Computed values

W on Ga's site near the interface of amorphous Al2O3 on β-Ga2O3(-201) (depth 2.3 Å in β-Ga2O3 (from interface 1)) was studied in r2SCAN (remark: one site in one model), where its Fermi-level position of the +3/+2 charge-state crossover above the β-Ga2O3 VBM equals 1.87 eV and its Fermi-level position of the +2/+1 charge-state crossover above the β-Ga2O3 VBM equals 2.34 eV. Within HISS, a vacant oxygen site near the boundary between amorphous SiO2 and the (-201) face of β-phase Ga2O3 (2.9 Å into β-Ga2O3 from interface 1, site bonded to 4 Ga) (remark: one site in one model; a metastable level in HSE06; not converged with the cell's size; the same calculation in HSE06 missed its lab check) is found to have a Fermi-level position of the +2/+1 charge-state crossover above the β-Ga2O3 VBM of 4.17 eV and a Fermi-level position of the -1/-2 charge-state crossover above the β-Ga2O3 VBM of 3.88 eV.